Simulation summary

r2SCAN run on Ti5Si3 (space group P63/mcm), C bound to the Ti vacancy, lowest of the inequivalent Ti sites, C coordinated by 5 Ti, vacancy formation included, C from CH4 releasing H2, removed Ti referenced to the pure element (remark: not checked against measurements; a site further from the vacancy may bind it more) finished: dissolution energy neglecting zero-point vibrations = 3.70 eV, solution energy E_sol including zero-point energy = 3.12 eV
r2SCAN run on an extra La atom in amorphous SiOₓ with x = 1.75, charge 0, mean over cells' lowest sites (remark: not checked against measurements; the glass is a bond-switching model) finished: solution energy relative to bulk La = 0.28 eV, dissolution energy with respect to a free La atom = -3.65 eV
r2SCAN run on Ti2N (space group P42/mnm), B bound to the N vacancy, 6 Ti around B, vacancy creation plus B insertion, α-boron and elemental N reservoirs (remark: not checked against measurements) finished: dissolution energy neglecting zero-point vibrations = 3.13 eV
RPBE on r2SCAN geometries run on RhAl (space group Pm-3m), Ag_{Rh} (remark: not checked against measurements) finished: defect formation energy of dissolved Ag, chemical potentials fixed by bulk Ag and bulk Rh = 2.74 eV
r2SCAN+rVV10 on r2SCAN geometries run on an extra Al atom in amorphous Hf2Si2O5N2, charge +1, Fermi level at mid-gap, mean over cells' lowest sites (remark: not checked against measurements; a learned potential made the glass; charge or spin leaves the guest in some cells) finished: solution energy relative to bulk Al = -1.38 eV, dissolution energy with respect to a free Al atom = -5.12 eV
r2SCAN+rVV10 on rescaled r2SCAN geometries run on AuAl2 (space group Fm-3m), He bound to the Au vacancy, 8 Al and 5 Au around He, counting the energy to form the vacancy, He dissolved from its own gas, removed Au placed in a pure Au reservoir (remark: not checked against measurements; a site further from the vacancy may bind it more) finished: dissolution energy neglecting zero-point vibrations = 4.20 eV, solution energy E_sol with r²SCAN ZPE = 4.29 eV
r2SCAN+rVV10 on r2SCAN geometries run on an extra Sn atom in amorphous SiO2 with one OH group to six Si, charge +2, Fermi level at mid-gap, mean over cells' lowest sites (remark: not checked against measurements; the glass is a bond-switching model) finished: solution energy relative to bulk Sn = 1.87 eV, dissolution energy with respect to a free Sn atom = -1.51 eV
optB86b-vdW on r2SCAN geometries run on IrO2 (space group P42/mnm), La_{Ir} (remark: not checked against measurements) finished: defect formation energy of dissolved La, chemical potentials fixed by bulk La and bulk Ir = -3.91 eV
PBEsol on r2SCAN geometries run on TaN (space group P-62m), Mn_{Ta}, most stable of the symmetry-inequivalent sites, chemical-potential limits from the pure elements or the onset of spontaneous vacancies, other compounds neglected (remark: not checked against measurements; may not be converged with the cell's size) finished: Mn impurity formation energy in the Ta-rich limit, referenced to bulk Mn = 2.05 eV, Mn impurity formation energy in the N-rich limit, referenced to bulk Mn = -0.64 eV
RPBE on r2SCAN geometries run on RhSi (space group Pnma), Ru_{i} (remark: not checked against measurements; it pushes an atom of Rh off its site) finished: solution energy of Ru relative to bulk Ru = 2.85 eV
r2SCAN run on IrSi (space group Pnma), Na_{Ir} (remark: not checked against measurements) finished: defect formation energy of dissolved Na, chemical potentials fixed by bulk Na and bulk Ir = 2.32 eV
r2SCAN+rVV10 on rescaled r2SCAN geometries run on CoSi2 (space group Fm-3m), B bound to the Si vacancy, B adjacent to 4 Co and 3 Si, including the cost of creating the vacancy, alpha-rhombohedral boron as B source, elemental reservoir for the removed Si (remark: not checked against measurements) finished: dissolution energy neglecting zero-point vibrations = 1.83 eV
PBEsol on r2SCAN geometries run on Ni2Al3 (space group P-3m1), Ru on Ni's site (remark: not checked against measurements) finished: defect formation energy of dissolved Ru, chemical potentials fixed by bulk Ru and bulk Ni = 0.65 eV
RPBE on r2SCAN geometries run on MoSi2 (space group I4/mmm), Mg_{Mo} (remark: not checked against measurements; may not be converged with the cell's size) finished: defect formation energy of dissolved Mg, chemical potentials fixed by bulk Mg and bulk Mo = 3.28 eV
optB86b-vdW on r2SCAN geometries run on MoP (space group P-6m2), V on Mo's site, rich limits set by the pure elements or spontaneous vacancies, ignoring other compounds (remark: not checked against measurements) finished: V impurity formation energy in the Mo-rich limit, referenced to bulk V = -0.35 eV, V impurity formation energy in the P-rich limit, referenced to bulk V = -1.73 eV
PBEsol on r2SCAN geometries run on NbC (space group Fm-3m), Hf on Nb's site (remark: not checked against measurements; the ideal crystal is unstable in this method) finished: defect formation energy of dissolved Hf, chemical potentials fixed by bulk Hf and bulk Nb = -0.82 eV
r2SCAN run on an extra Ni atom in amorphous As2Se3, charge +3, Fermi level at mid-gap, mean over cells' lowest sites (remark: not checked against measurements; a learned potential made the glass; charge or spin leaves the guest in some cells; the guest binds to a flaw of the glass in some cells) finished: solution energy relative to bulk Ni = 1.66 eV, dissolution energy with respect to a free Ni atom = -2.93 eV
PBEsol on r2SCAN geometries run on TaSi2 (space group P6222), Hf_{Ta} (remark: not checked against measurements) finished: defect formation energy of dissolved Hf, chemical potentials fixed by bulk Hf and bulk Ta = -0.11 eV
PBEsol on rescaled RPBE geometries run on Co (space group Fm-3m), Br trapped at a vacancy, ferromagnetic, Br next to 12 Co, including the vacancy's formation, Br taken from Br2 gas (remark: not checked against measurements) finished: dissolution energy neglecting zero-point vibrations = 2.38 eV, solution energy including RPBE zero-point energy = 2.39 eV
optB86b-vdW on r2SCAN geometries run on Ni3Si (space group Pm-3m), Cd_{Ni}, chemical potentials bounded by the elemental phases or spontaneous vacancy formation, competing compounds not considered (remark: not checked against measurements) finished: Cd impurity formation energy in the Ni-rich limit, referenced to bulk Cd = 1.96 eV, Cd impurity formation energy in the Si-rich limit, referenced to bulk Cd = 1.36 eV
PBEsol on r2SCAN geometries run on Ru2Al3 (space group I4/mmm), W_{Ru} (remark: not checked against measurements) finished: defect formation energy of dissolved W, chemical potentials fixed by bulk W and bulk Ru = 2.33 eV
RPBE on r2SCAN geometries run on TiSi2 (space group Cmcm), Rh_{Si}, most favorable crystallographically distinct site (remark: not checked against measurements) finished: defect formation energy of dissolved Rh, chemical potentials fixed by bulk Rh and bulk Si = -0.83 eV
r2SCAN+rVV10 on rescaled r2SCAN geometries run on ZrC (space group Fm-3m), B bound to the Zr vacancy, B with 4 C neighbours, host C displaced off lattice sites, vacancy formation included, B from α-rhombohedral B, removed Zr referenced to the pure element (remark: not checked against measurements) finished: dissolution energy neglecting zero-point vibrations = 6.70 eV
RPBE on rescaled r2SCAN geometries run on Ta2N (space group P-31m), C bound to the N vacancy, most stable of the inequivalent N sites, C next to 6 Ta, N vacancy formation counted, references diamond and pure N (remark: not checked against measurements) finished: dissolution energy neglecting zero-point vibrations = 0.25 eV
DD-PBE0 on r2SCAN geometries run on extra Ge atom in H-free amorphous silicon oxycarbide with 9% C, defect charge 0, energetically preferred site of each cell, arithmetic mean over cells (remark: not checked against measurements; the glass is a bond-switching model) finished: dissolution energy with respect to a free Ge atom = -2.13 eV
HSE06 on r2SCAN geometries run on extra tin atom in phosphosilicate glass with a 1:8 P-to-Si ratio, q = +1 e, Fermi level in mid-gap, arithmetic mean over the global-minimum sites of the cells (remark: not checked against measurements; the glass is a bond-switching model) finished: dissolution energy with respect to a free Sn atom = -1.23 eV
PBEsol on r2SCAN geometries run on Mo2C (space group Pbcn), Ga_{i} (remark: not checked against measurements) finished: solution energy of Ga relative to bulk Ga = 4.50 eV
r2SCAN run on ZrSi2 (space group Cmcm), Cl bound to the Si vacancy, energetically most favorable Si site, Cl adjacent to 10 Si and 4 Zr, including the cost of creating the vacancy, HCl as Cl source with H2 as by-product, elemental Si reference (remark: not checked against measurements) finished: dissolution energy neglecting zero-point vibrations = 2.03 eV, solution energy E_sol including zero-point energy = 2.01 eV
r2SCAN run on amorphous LaAlO3 with one added W atom, q = +5 e, Fermi level in mid-gap, arithmetic mean over the global-minimum sites of the cells (remark: not checked against measurements; a learned potential made the glass) finished: solution energy relative to bulk W = 1.82 eV, dissolution energy with respect to a free W atom = -6.10 eV